crystal & symmetry & theory & result \\
\hline
C₈H₁₂CdN₈O₄ & P2₁/c & r2SCAN+rVV10 & modulus of rigidity (G) 10.2 GPa; elastic modulus 26.9 GPa; negative ratio of transverse to axial strain 0.32; density ρ 2.10 g/cm3; bulk modulus 15.1 GPa; A^U 9.9 \\
MnNi₃Ga & C2/c & DFT-r2SCAN & principal EFG component V_zz at the Mn site -0.87 ×10²¹ V/m²; (V_xx − V_yy)/V_zz at the Mn site 0.43; Mn quadrupolar coupling constant C_Q (absolute value) 6.98 MHz; Mn NQR frequency ν_NQR (highest line) 2.02 MHz; principal EFG component V_zz at the Ga site 0.28 ×10²¹ V/m²; (V_xx − V_yy)/V_zz at the Ga site 0.40 \\
LaPdGa & P6̄2m & DFT-r2SCAN & Bader partial charge averaged over La sites 1.41 e; Bader partial charge averaged over Pd sites -1.17 e; Bader partial charge averaged over Ga sites -0.24 e \\
Ca₂Rh₄ZnGa₃ & P4̄m2 & DFT-r2SCAN & mean atoms-in-molecules (AIM) basin volume for Ca 13.6 Å³; mean atoms-in-molecules (AIM) basin volume for Rh 22.6 Å³; mean atoms-in-molecules (AIM) basin volume for Zn 14.9 Å³; mean atoms-in-molecules (AIM) basin volume for Ga 15.7 Å³ \\
ordered ZnSe₀.₅S₀.₅ & R3m & GW (G₀W₀@r2SCAN) & calculated bandgap 3.0 eV \\
Cs₂CuAsO₄ & P2₁/m & DFT-r2SCAN & Bader partial charge averaged over Cs sites 0.87 e; Bader partial charge averaged over Cu sites 0.57 e; Bader partial charge averaged over As sites 2.73 e; Bader partial charge averaged over O sites -1.26 e \\
Li2CaH4 & I41/amd & DFT-HSE06 & calculated bandgap 3.2 eV \\
AgBiGeTe3 & Imm2 & r2SCAN+rVV10 & ΔH_f -0.1 eV per atom \\
Ca₂Co₂GaC & Immm & DFT-r2SCAN & modulus of rigidity (G) 36.7 GPa; elastic modulus 95.4 GPa; negative ratio of transverse to axial strain 0.30; density ρ 4.35 g/cm3; bulk modulus 73.9 GPa; A^U 2.1 \\
CrThO4(IO3)2 & P212121 & DFT-HSE06 & calculated min. direct gap 4.00 eV; calculated energy gap including spin-orbit interaction 3.94 eV; calculated SOC-corrected minimum direct gap 4.00 eV \\
TiTa₂Pd & P4mm & DFT-r2SCAN & optical dielectric constant (real part, 633 nm) -6.2; Im(ε) at 633 nm 24 \\
La₂PtCu₃ & Pmm2 & DFT-r2SCAN & optical reflectivity R at 450 nm 49 %; optical reflectivity R at 550 nm 43 %; optical reflectivity R at 633 nm 50 %; optical reflectivity R at 650 nm 54 % \\